Simulation summary

amorphous Zr57Ta27Si10Nb6 oxide; r2SCAN (remark: a learned potential made the glass); static dielectric constant: 20.0